{"compound": "Sr2Ba2LiB3N6", "space_group": "Fmmm, #69", "method": "PBEsol", "remark": "doubtful: the cell and its end members may not have kept one structure", "energy of mixing from LiSr4B3N6 and LiBa4B3N6 in the Im-3m structure [meV/atom]": -2.475}